Computed values

| crystal | space group | method | T_Curie [K] | T_ord (mean field) [K] | TCW [K] | total magnon bandwidth W_mag [meV] | spin-wave stiffness [meV Å²] | exchange stiffness parameter [pJ/m] | lab value |
|---|---|---|---|---|---|---|---|---|---|
| inverse spinel NiFe2O4 | Imma | r²SCAN | 779 | 1040 | -1080 | 162 | 1330 | 15 | NiFe2O4 (Fd-3m): Curie temperature = 858 K (ferrimagnetic) |